| crystal | space group | case | method | remark | result |
|---|---|---|---|---|---|
| YInI₆ | - | neutral I vacancy defect (Vac_I) in a sheet, calculated in a cell of 32 atoms | r²SCAN+D3(BJ) | - | net μ_spin per cell 1 μB; maximum local spin moment 0.321 μB |
| tetragonal LaRhP | I4₁md | - | HSE | - | DOS within ~0.4 eV of E_F 0.410 states/eV per atom |
| orthorhombic trimanganese silicide | Pmmn | (001) slab, film thickness 4.2 Å | r²SCAN | doubtful: the cells may differ in a second way, such as a distortion that only some of them made, so their differences needn't come from the stated change | work function 4.6 eV |
| tetragonal ruthenium oxide | P4₂/mnm | (110) slab, film thickness 12.6 Å | GGA-PBEsol | - | γ_surf 1.3 J/m2 |
| rhombohedral Na₂CaMgBr₆ | R3 | - | PET-MAD-S 1.6 (machine-learned potential) | - | elastic stiffness c44 14.35 GPa; maximum phonon frequency at Γ (simulation cell) 231.1 cm⁻¹; VRH Poisson's ratio 0.300; longitudinal wave speed c_L in a polycrystal 3.467 km s⁻¹; v_t (polycrystal) 1.855 km s⁻¹; Debye temperature (elastic) 200.6 K |
| monoclinic InBiS₂ | P2₁/m | - | r²SCAN | - | DOS within ~0.2 eV of E_F 0.142 states/eV per atom |
| monoclinic AuInSn | Cm | Zn-on-In substitution (Zn_In) (site 2 of 4), substitution level 1/12 | TM | - | DOS within ~0.4 eV of E_F 0.376 states/eV per atom |
| tetragonal Ta₅NbRh₂ | P4̄m2 | neutral Ta antisite on the Rh site (Ta_Rh), calculated in a cell of 32 atoms | r²SCAN+SOC | - | DOS within ~0.4 eV of E_F 0.646 states/eV per atom |